RPBE//rev-vdW-DF2 run on net reaction WCl6(gas) + 3 HCOOH(gas) → W(solid) + 3 CO2(gas) + 6 HCl(gas) (remark: this method missed its lab check, putting depositions too far uphill) finished: reaction energy (electronic) = 0.40 eV, thermodynamic driving force as ΔG of reaction at 200 °C, each gas at 1 bar = -3.31 eV, thermodynamic driving force as ΔG of reaction at 300 °C, each gas at 1 bar = -3.97 eV, thermodynamic driving force as ΔG of reaction at 400 °C, each gas at 1 bar = -4.62 eV